With PBE0-D3(BJ)//ωB97X-D3(BJ), we obtain for the gas-phase ion-pair formation e⁻ + Cu(OH)(dmap) → Cu(dmap)⁺ + OH⁻ + e⁻ (dmap: 1-dimethylamino-2-propoxo) (remark: not checked against measurements) a thermochemical threshold Eth(0 K) of 8.62 eV. Calculations on the gas-phase dissociative ionization e⁻ + RhMe(CO)4 → Rh(CO)4 + CH3⁺ + 2 e⁻ with B2GP-PLYP-D3(BJ)//ωB97X-D3(BJ) (remark: not checked against measurements) yield a thermochemical threshold Eth(0 K) of 11.87 eV. With CCSD(T)//ωB97X-D3(BJ), we obtain for the gas-phase dissociative electron attachment e⁻ + SnH2(NMe2) → SnH2⁻ + NMe2 (remark: not checked against measurements) a thermochemical threshold Eth(0 K) of 0.44 eV. Calculations on the gas-phase dissociative electron attachment e⁻ + AlH(OSiMe3) → AlH + OSiMe3⁻ with r²SCAN-D4//ωB97X-D3(BJ) (remark: not checked against measurements) yield a thermochemical threshold Eth(0 K) of 1.66 eV. Calculations on dissociative ionization of gaseous AlS by electron impact to form Al⁺ + S + 2 e⁻ with CCSD(T)//ωB97X-D3(BJ) (remark: not checked against measurements) yield a thermochemical threshold Eth(0 K) of 10.07 eV. With ωB97M-V//ωB97X-D3(BJ), we obtain for the reaction SeH(CF₃)(g) + e⁻ → SeH(g) + CF₃⁻(g) (remark: not checked against measurements) a thermochemical threshold Eth(0 K) of 0.90 eV. With B2GP-PLYP-D3(BJ)//ωB97X-D3(BJ), we obtain for the gas-phase dissociative ionization e⁻ + TiCp2Me → TiCpMe⁺ + Cp + 2 e⁻ (remark: not checked against measurements) a thermochemical threshold Eth(0 K) of 10.32 eV. Calculations on the gas-phase ion-pair formation e⁻ + Co(NMe2) → Co⁺ + NMe2⁻ + e⁻ with ωB97M-V//ωB97X-D3(BJ) (remark: not checked against measurements; a ground state's spin is unsure; spin-contaminated) yield a thermochemical threshold Eth(0 K) of 9.21 eV.